Simulation summary

| compound | system | functional | remark | thermochemical threshold at 0 K [eV] |
|---|---|---|---|---|
| formation of the Au(N2)⁺/Cl⁻ ion pair (cation rearranged) in electron collisions with free AuCl(N2) molecules | - | r²SCAN-D4//ωB97X-D3(BJ) | not checked against measurements | 9.14 |
| gas-phase dissociative ionization e⁻ + TeH(NMe2) → Te(NMe2)⁺ + H + 2 e⁻ | - | PBE0-D3(BJ)//ωB97X-D3(BJ) | not checked against measurements | 9.91 |
| gas-phase dissociative ionization e⁻ + Sb(NMe2) → Sb + NMe2⁺ + 2 e⁻ | - | ωB97M-V//ωB97X-D3(BJ) | not checked against measurements; a ground state's spin is unsure; the ion is taken intact, though it has a lower isomer | 10.70 |
| the gas-phase dissociative electron attachment e⁻ + SnCl2(NH2) → SnCl2 + NH2⁻ | - | r²SCAN-D4//ωB97X-D3(BJ) | not checked against measurements | 0.77 |
| gas-phase ion-pair dissociation e⁻ + SnFCl2 → SnFCl⁺ + Cl⁻ + e⁻ | - | PBE0-D3(BJ)//ωB97X-D3(BJ) | not checked against measurements | 8.60 |
| gas-phase dissociative electron attachment e⁻ + ZnEt(SMe) → Zn(SMe)⁻ + C2H5 | - | ωB97M-V//ωB97X-D3(BJ) | not checked against measurements | 1.16 |
| gas-phase dissociative electron attachment e⁻ + iPr-amd → (CH3)2CHNC(CH3)NC(CH3)2 + H⁻ | parent molecule: the neutral radical of the N,N'-diisopropylacetamidinato ligand | r²SCAN-D4//ωB97X-D3(BJ) | not checked against measurements | 0.78 |
| gas-phase dissociative electron attachment e⁻ + GeMe3(CH2Ph) → GeMe3⁻ + CH2Ph | - | B2GP-PLYP-D3(BJ)//ωB97X-D3(BJ) | not checked against measurements; spin-contaminated | 1.99 |
| gas-phase dissociative ionization e⁻ + Ni(C2Me2)(CO)2 → Ni(C2Me2)(CO) + CO⁺ + 2 e⁻ | C2Me2: 2-butyne | PBE0-D3(BJ)//ωB97X-D3(BJ) | not checked against measurements | 15.69 |
| the gas-phase dissociative electron attachment e⁻ + SnCl2Br → SnClBr⁻ + Cl | - | PBE0-D3(BJ)//ωB97X-D3(BJ) | not checked against measurements | 0.29 |
| dissociative ionization of gaseous Rh(SiH3) by electron impact yielding Rh⁺ + SiH3 + 2 e⁻ | - | r²SCAN-D4//ωB97X-D3(BJ) | not checked against measurements; an atom's spin-orbit lowering may be too small | 10.57 |
| the gas-phase dissociative electron attachment e⁻ + Si(NMe2)(OH) → Si(NMe2) + OH⁻ | - | PBE0-D3(BJ)//ωB97X-D3(BJ) | not checked against measurements | 3.37 |
| gas-phase dissociative ionization e⁻ + HMe-amd → CH3NC(CH3)NH + CH3⁺ + 2 e⁻ | parent molecule: N,N'-dimethylacetamidine | CCSD(T)//ωB97X-D3(BJ) | - | 13.14 |
| process ZrH2Cl2(g) + e⁻ → ZrHCl2(g) + H⁺(g) + 2e⁻ | - | PBE0-D3(BJ)//ωB97X-D3(BJ) | not checked against measurements | 16.51 |
| the gas-phase dissociative ionization e⁻ + HfCl2(NMe2)2 → HfCl(NMe2)2⁺ + Cl + 2 e⁻ | - | B2GP-PLYP-D3(BJ)//ωB97X-D3(BJ) | not checked against measurements | 11.44 |
| gas-phase ion-pair dissociation e⁻ + ClCO → CO⁺ + Cl⁻ + e⁻ | - | CCSD(T)//ωB97X-D3(BJ) | not checked against measurements | 10.69 |
| the gas-phase dissociative ionization e⁻ + MgH(NEtMe) → MgH + NEtMe⁺ (rearranged) + 2 e⁻ | - | PBE0-D3(BJ)//ωB97X-D3(BJ) | not checked against measurements | 8.04 |
| the gas-phase dissociative electron attachment e⁻ + AlH3(PH3) → AlH3⁻ + PH3 | - | CCSD(T)//ωB97X-D3(BJ) | not checked against measurements | 0.18 |
| dissociative electron attachment to gas-phase SeHCl yielding SeCl⁻ + H | - | B2GP-PLYP-D3(BJ)//ωB97X-D3(BJ) | not checked against measurements | 0.53 |
| the gas-phase dissociative ionization e⁻ + Nb(NtBu)F3 → NbF3⁺ + NtBu + 2 e⁻ | - | ωB97M-V//ωB97X-D3(BJ) | not checked against measurements | 13.84 |
| process ZnClBr(g) + e⁻ → ZnCl(g) + Br⁺(g) + 2e⁻ | - | CCSD(T)//ωB97X-D3(BJ) | not checked against measurements | 15.61 |
| gas-phase dissociative electron attachment e⁻ + ZnEtCl → ZnCl + C2H5⁻ | - | ωB97M-V//ωB97X-D3(BJ) | not checked against measurements | 3.20 |
| electron-impact cracking of HOF gas to OF⁺ + H + 2e⁻ | - | B2GP-PLYP-D3(BJ)//ωB97X-D3(BJ) | not checked against measurements | 16.77 |
| gas-phase dissociative electron attachment e⁻ + GaMePh → GaPh⁻ + CH3 | - | B2GP-PLYP-D3(BJ)//ωB97X-D3(BJ) | not checked against measurements | 1.19 |
| the gas-phase dissociative ionization e⁻ + Cu(N2) → Cu⁺ + N2 + 2 e⁻ | - | PBE0-D3(BJ)//ωB97X-D3(BJ) | not checked against measurements | 8.01 |
| the gas-phase dissociative ionization e⁻ + TiF4(NH3) → TiF3(NH3) + F⁺ + 2 e⁻ | - | r²SCAN-D4//ωB97X-D3(BJ) | not checked against measurements | 23.45 |
| gas-phase ion-pair dissociation e⁻ + TaH4 → TaH3⁺ + H⁻ + e⁻ | - | B2GP-PLYP-D3(BJ)//ωB97X-D3(BJ) | not checked against measurements | 10.17 |
| fragmentation of an isolated MgCl(NCO) molecule into MgCl⁻ and NCO upon electron attachment | - | CCSD(T)//ωB97X-D3(BJ) | not checked against measurements | 3.20 |
| the gas-phase dissociative ionization e⁻ + GaMe2(NC4H8) → GaMe(NC4H8)⁺ + CH3 + 2 e⁻ | ligand: pyrrolidino | PBE0-D3(BJ)//ωB97X-D3(BJ) | not checked against measurements | 9.13 |
| the gas-phase dissociative ionization e⁻ + TiF3(OH) → TiF3 + OH⁺ + 2 e⁻ | - | ωB97M-V//ωB97X-D3(BJ) | not checked against measurements | 17.41 |
| gas-phase ion-pair dissociation e⁻ + SnBr3 → SnBr2⁺ + Br⁻ + e⁻ | - | B2GP-PLYP-D3(BJ)//ωB97X-D3(BJ) | not checked against measurements | 7.64 |
| gas-phase ion-pair formation e⁻ + ZnH(OtBu) → ZnH⁻ + OtBu⁺ (rearranged) + e⁻ | - | ωB97M-V//ωB97X-D3(BJ) | not checked against measurements; unsure, as CCSD(T) disagrees | 8.81 |